compound; space group; system; functional; result
YbHgSn; P6_3mc; -2% (0001) biaxial strain; r2SCAN; "lattice constant a 4.727 Å; lattice constant c 7.806 Å; density 10.82 g/cm³; mean distance to the nearest neighbour 2.922 Å; shortest distance from Sn to its first shell of neighbours 2.839 Å; longest distance from Sn to its first shell of neighbours 3.520 Å"
GaAlBAs3; Imm2; -; PBEsol; "shear modulus (Hill average) 52.15 GPa; Young's modulus (Hill average) 130.1 GPa; Poisson's ratio (Hill average) 0.248; Vickers hardness (empirical estimate) 7.874 GPa; longitudinal speed of sound in a polycrystal 5.746 km/s"